LC-ωPBE gives Y<sub>3</sub>O<sub>4</sub>At (P4/mmm, No. 123) a median energy of optical excitations of 14.47 eV. r²SCAN+D3(BJ)-ATM predicts that C<sub>12</sub>H<sub>12</sub>F<sub>4</sub>CuN<sub>2</sub> (P-1, No. 2) (remark: doubtful) has an electron effective mass of 1.72 m_e. MACE-MPA-0 (machine-learned potential) predicts that La4Al3InO12 (P-1) has a lowest Γ-point phonon frequency excluding acoustic modes (imaginary reported as negative) of 60.64 cm-1. rVV10 predicts that C2H8FN4O4P (Cc) (-1.5% uniaxial strain along [001], other dimensions held) has a calculated lowest direct bandgap of 4.889 eV. r²SCAN+D3(BJ) gives C<sub>16</sub>H<sub>12</sub>N<sub>8</sub>Te<sub>2</sub> (P-1, No. 2) a mass per unit volume of 2.232 g/cm3, an average nearest-neighbor distance of 1.207 Å, a lattice constant a of 5.812 Å, a c of 9.938 Å and an average Te-site bond length (2 nearest neighbors) of 2.087 Å. MACE-MPA-0 (machine-learned potential) predicts that SnCd<sub>4</sub>Se<sub>5</sub> (R-3m, No. 166) has an E<sub>f</sub> of -0.48 eV atom⁻¹. LDA predicts that Al<sub>2</sub>Ir<sub>2</sub>FeMnNb<sub>2</sub> (P-4m2, No. 115) (-0.75% (001) biaxial strain) has a D(E) averaged from about 0.2 eV below to about 0.2 eV above E<sub>F</sub> of 0.316 states/eV per atom, a spin polarization near the Fermi level of 59.15 %, a largest on-site spin moment of 1.003 μB, a strain energy per atom of 1.550 meV/atom and a ⟨σ<sub>∥</sub>⟩ (tension positive) of -2.501 GPa. r²SCAN gives CdAu<sub>3</sub> (I4/mmm, No. 139) (+2% strain applied along the [110] axis) a lattice constant a of 4.199 Å, a c of 8.240 Å, a mass per unit volume of 16.08 g/cm3, an average nearest-neighbor distance of 2.936 Å, a shortest bond length from Cd to its first coordination sphere of 2.936 Å and a longest Cd–neighbour distance in the first coordination sphere of 3.002 Å. r²SCAN+D3(BJ) gives GaHgBr<sub>4</sub> (P-1, No. 2) (+4.5% (001) biaxial strain) a strain energy per atom of 6.147 meV/atom and a ⟨σ<sub>∥</sub>⟩ (tension positive) of 0.626 GPa. PBEsol+SOC predicts that SnFeH (Pmma) has a magnetization M of 0.33 Bohr magnetons per atom. GGA-PBEsol predicts that HfTaGe (P4/nmm) (at 5 GPa) has a D(E) averaged from about 0.2 eV below to about 0.2 eV above E<sub>F</sub> of 0.346 states/eV per atom. MGGAC predicts that SnCdAg<sub>2</sub>Te<sub>4</sub> (I-42m, No. 121) (+2% strain applied along the [001] axis) has a calculated lowest direct bandgap of 0.769 eV.